Computed values

Q: What does HSEsol give for a Cd_In center in tetragonal ScZr9In2 [#123] (on 1 of 8 sublattice sites)?
A: The density of states within about 0.4 eV of the Fermi energy is 0.837 states/eV per atom.

Q: What does r²SCAN give for triclinic Sr3PtSn3 [#2]?
A: The density of states within about 0.4 eV of the Fermi energy is 0.401 states/eV per atom.

Q: What does GGA-PBEsol give for a W_Sc center in monoclinic ScHfZr2N [#10] (on 1 of 6 sublattice sites)?
A: The density of states within about 0.4 eV of the Fermi energy is 0.814 states/eV per atom.

Task: estimate the GGA-PBEsol result for La2Co3Ir [R-3m].
Answer: density of states within about 0.4 eV of the Fermi energy 1.398 states/eV per atom, G_VRH 39.00 GPa, isotropic Young's modulus in the Voigt–Reuss–Hill (VRH) scheme 107.5 GPa, highest phonon frequency at q = 0 for the cell used in the calculation 222.5 cm⁻¹, formation energy referenced to the Fd-3m phases of LaIr2 and LaCo2 -20.84 meV atom⁻¹ and Poisson's ratio (Hill) 0.379

Task: estimate the WC result for hexagonal AuCu2 [#194].
Answer: density of states within about 0.4 eV of the Fermi energy 0.323 states/eV per atom

Task: estimate the HSE result for an As_Sn center in cubic Cu4ZnSn [#216] (on 1 of 4 sublattice sites).
Answer: density of states within about 0.4 eV of the Fermi energy 0.190 states/eV per atom

Q: What does HSE give for a neutral Ta vacancy (next to 6 Mo and 8 Ta) in Ta3Mo2 [R-3m] (35-atom cell)?
A: The density of states within about 0.4 eV of the Fermi energy is 0.687 states/eV per atom.

Q: What does GGA-PBEsol give for a neutral Pt_Si center (8-fold site) in tetragonal Mg2Pt4AlSi3 [#115] (40-site supercell)?
A: The density of states within about 0.4 eV of the Fermi energy is 0.348 states/eV per atom.